{"formula": "LiAl3As2Se2", "sg": "P-4m2, #115", "xc": "LC-ωPBE", "calculated min. direct gap [eV]": 7.226}
{"formula": "HgMn3Se3Te", "sg": "P3m1, #156", "xc": "r2SCAN+rVV10", "remark": "not the ground state", "calculated energy gap [eV]": 0.48}
{"formula": "CaLa2ZrO6", "sg": "R3, #146", "case": "on the lattice of SrLa2ZrO6", "xc": "r²SCAN", "lowest optical phonon frequency at Γ (imaginary shown as negative) [cm-1]": 106.5, "average electronic part of the relative permittivity": 4.095, "long-wavelength refractive index n∞ averaged over polarisation directions": 2.024, "birefringence n∥ − n⊥ relative to the optic axis": -0.052}
{"formula": "Pb2Cd3S3Te2", "sg": "R3m, #160", "xc": "PET-OMat-S (machine-learned potential)", "formation energy [eV atom⁻¹]": -0.44}
{"formula": "AuSiAs", "sg": "R3m, #160", "xc": "optB88-vdW", "formation energy [eV atom⁻¹]": -0.01}
{"formula": "Rb2NaInCl4", "sg": "P2/m, #10", "xc": "r²SCAN", "V/N [Å^3/atom]": 31.7}
{"formula": "InGaN2", "sg": "R-3m, #166", "case": "at 3 GPa", "xc": "GGA-PBEsol", "lowest optical phonon frequency at Γ (imaginary shown as negative) [cm-1]": 132.1, "orientation-averaged phonon thermal conductivity at 300 K [W/(m K)]": 6.772, "phonon thermal conductivity κph in the plane normal to c at 300 K [W/(m K)]": 6.230, "lattice thermal conductivity in the c direction at 300 K [W/(m K)]": 7.857, "isotopically pure lattice thermal conductivity κ_pure at 300 K, averaged over x, y and z [W/(m K)]": 6.787}
{"formula": "MgZnAl4O8", "sg": "R3m, #160", "xc": "r2SCAN+D3(BJ)-ATM", "calculated min. direct gap [eV]": 4.751}
{"formula": "FeGaGe", "sg": "F-43m, #216", "xc": "rSCAN", "remark": "doubtful: a missing or small moment may come from starting with too little spin, or none", "formation energy [eV atom⁻¹]": 0.24}
{"formula": "ScAlN2", "sg": "P3m1, #156", "case": "-0.8% biaxial strain in the (0001) plane", "xc": "PET-OMAD-S (machine-learned potential)", "orientation-averaged phonon thermal conductivity at 300 K [W/(m K)]": 64.56, "phonon thermal conductivity κph in the plane normal to c at 300 K [W/(m K)]": 76.76, "lattice thermal conductivity in the c direction at 300 K [W/(m K)]": 40.15, "isotopically pure lattice thermal conductivity κ_pure at 300 K, averaged over x, y and z [W/(m K)]": 64.60}
{"formula": "Ga4Al2PSb5", "sg": "P3m1, #156", "xc": "r²SCAN", "formation energy [eV atom⁻¹]": -0.25}
{"formula": "Sb4Se3", "sg": "R-3m, #166", "xc": "optPBE-vdW", "V/N [Å^3/atom]": 29.8}
{"formula": "La2NiSi", "sg": "R3m, #160", "xc": "GGA-PBEsol", "electrical resistivity at 300 K [μΩ·cm]": 91.3}
{"formula": "TiHf2Ga", "sg": "P4/mmm, #123", "xc": "r²SCAN", "crystal density [g/cm3]": 10.60, "nearest-neighbor distance averaged over all atoms [Å]": 2.960, "unit-cell parameter a [Å]": 4.244, "c lattice constant [Å]": 4.126, "Hf-site bond length averaged over the 12 nearest neighbours [Å]": 2.973}
{"formula": "Ba2IrZnN", "sg": "P4/mmm, #123", "case": "-1% uniaxial strain along [110]", "xc": "r2SCAN+SOC", "V/N [Å^3/atom]": 25.3}
{"formula": "TeSe3O8", "sg": "C2, #5", "xc": "GGA-PBEsol", "Hill-averaged shear modulus GH [GPa]": 19.77, "VRH Young's modulus [GPa]": 48.60, "frequency of the highest optical mode at Γ in the computed cell [cm-1]": 823.7, "Poisson's ratio (Voigt–Reuss–Hill average)": 0.229, "polycrystalline longitudinal elastic wave velocity vl [km s⁻¹]": 3.420, "S-wave velocity of the polycrystalline material [km s⁻¹]": 2.027}